Computed values

Compound; Symmetry; Case; Theory; Remark; E_surf [J/m^2]
Br6Cs2HgSn; R-3; (11-20) facet, thickness t = 12.0 Å; r2SCAN+rVV10; doubtful: it includes the strain energy of another functional's geometry; 0.18
NbRhNi; Amm2; (010) surface, 3.6 Å film; r2SCAN; -; 2.54